Crystal & Symmetry & System & expt. & Theory & Remark & Result \\
\hline
Ag$_2$NaInI$_4$ & #10 & at the lattice parameters of K$_2$NaInI$_4$ & - & DFT (PBEsol) & without LO-TO splitting & top zone-centre optical mode 113 cm⁻¹ \\
In$_2$AlBN$_4$ & #82 & -1% [110] uniaxial strain & - & PET-OMat-S (machine-learned potential) & - & average volume per atom 11.4 Å^3/atom \\
Cd3Zn2Te5 & R3m & -1.5% uniaxial strain along [11-20] & - & PET-OMat-S (machine-learned potential) & - & total energy per atom referenced to zero strain 1.009 meV/atom; uniaxial tensile stress (negative in compression) -0.644 GPa \\
MgSe & #36 & - & MgSe (zinc blende, F-43m): band gap 4.05 eV (300 K) & DFT (PBEsol) & - & calculated bandgap 2.52 eV \\